## rock-salt KH, (001) face, 22.4 Å film
PBEsol results
remark: doubtful: the cell, or its vacuum, may be too small for this result
conduction band minimum below the vacuum level: 0.71 eV